Task: estimate the r2SCAN+rVV10 result for the ligand transfer F* + SiCl2(CH3)2 → Cl* + SiFCl(CH3)2, which hands Cl to a top Al atom (originally bonded to 6 F) on sixfold-coordinated site on the α-AlF3 (01-12) surface (1.92 nm² cell) (remark: the product has a lower form).
Answer: bond distance of the new Cl–Al bond in the final state 2.36 Å

Task: estimate the r2SCAN+rVV10 result for the ligand transfer F* + AlCl(CH3)2 → Cl* + AlF(CH3)2, which hands Cl to a top Al atom (originally bonded to 2 O and 2 F) on amorphous-phase Al2O3, θ(F) = 7.2 nm⁻² (1.11 nm² cell) (remark: one patch of a glass that a learned potential made; the surface is metastable, as it has a lower form).
Answer: bond distance of the new Cl–Al bond in the final state 2.08 Å

Q: What does r2SCAN+rVV10 give for the ligand transfer F* + SiHCl(CH3)2 → Cl* + SiHF(CH3)2, which hands Cl to a top Al atom (originally bonded to 4 F and 2 O) on AlOF in the amorphous phase (1.39 nm² cell) (remark: one site of one small amorphous model; the starting site has a lower form)?
A: The bond distance of the new Cl–Al bond in the final state is 2.60 Å.